| Crystal | Symmetry | System | Functional | Distance of the arsenic atom from its nominal lattice position [angstrom] |
|---|---|---|---|---|
| Ga1 In1 O4 Zn1 | R3m, no. 160 | As_Ga, ordered model, neutral | r²SCAN | 0.08 |
| B4 ZnO | - | As_O, neutral, 1 unpaired electron | r²SCAN | 0.06 |
| sapphire (Al2O3) | - | As_O, charge -1 | r²SCAN | 0.15 |
| MgO | Fm-3m | As on Mg's site, charge +3 | r²SCAN | 0.00 |